Compound & Space group & System & Theory & Remark & Result \\
\hline
HfZrN & Cmmm, #65 & (100) biaxial strain, ε = -2.4% & r2SCAN+rVV10 & doubtful: it includes the strain energy of another functional's geometry & energy relative to the unstrained cell 40.04 meV/atom \\
GeSi3 & R3m, #160 & under biaxial strain of +1.5% in the (0001) plane, other dimensions fixed & DFT-PBEsol & - & energy relative to the unstrained cell 6.142 meV/atom; mean in-plane stress, positive in tension 3.138 GPa \\